First-principles data

In experiments on In (tetragonal, I4/mmm), the work function is 4.12 eV. With DFT-r2SCAN, we obtain for indium metal (001) (Im-3m, cubic) (t_film = 11.2 Å) a work function φ of 3.92 eV.